Calculated properties

| formula | symmetry | method | result |
|---|---|---|---|
| ZnAuGaSe₃ | Cm | r2SCAN+rVV10 | ρ 6.68 g/cm3; signed distance to the hull of all other phases (positive above) 105 meV atom⁻¹; cohesive energy 3.26 eV atom⁻¹; N(EF) 0.01 per eV per atom |
| AgGe₃Te₄ | Pm | DFT (r2SCAN) | ρ 6.55 g/cm3; signed distance to the hull of all other phases (positive above) 50 meV atom⁻¹; cohesive energy 2.97 eV atom⁻¹; N(EF) 0.36 per eV per atom |
| Na₂Lu₂B₂TeO₁₀ | P2₁/c | DFT (r2SCAN) | ρ 5.91 g/cm3; signed distance to the hull of all other phases (positive above) -27 meV atom⁻¹; cohesive energy 5.80 eV atom⁻¹ |
| HfZr4C4 | I4/m | DFT (r2SCAN) | ρ 7.54 g/cm3; signed distance to the hull of all other phases (positive above) 36 meV atom⁻¹; cohesive energy 7.56 eV atom⁻¹; N(EF) 0.24 per eV per atom |
| CaMnSnO₄ | Imma | r2SCAN+U | ρ 4.81 g/cm3; signed distance to the hull of all other phases (positive above) 52 meV atom⁻¹ |
| Sr3Sn5O12 | Ia-3d | DFT (r2SCAN) | ρ 5.78 g/cm3; signed distance to the hull of all other phases (positive above) 148 meV atom⁻¹; cohesive energy 4.92 eV atom⁻¹; N(EF) 0.08 per eV per atom |
| CaCe₂N₃ | C2/m | DFT (r2SCAN) | ρ 6.24 g/cm3; signed distance to the hull of all other phases (positive above) 8 meV atom⁻¹; cohesive energy 5.64 eV atom⁻¹; N(EF) 0.75 per eV per atom |
| VZn₂ | Cmmm | r2SCAN+rVV10 | ρ 7.30 g/cm3; signed distance to the hull of all other phases (positive above) -17 meV atom⁻¹; cohesive energy 2.88 eV atom⁻¹; N(EF) 0.30 per eV per atom |